Computed values

Within PBE+D3(BJ), ordered Cd0.5Mg0.5BrI (space group Pmm2) (+1.2% [010]/[001] shear strain) is found to have an energy relative to the unstrained cell of 0.115 meV/atom and a shear stress of 0.084 GPa.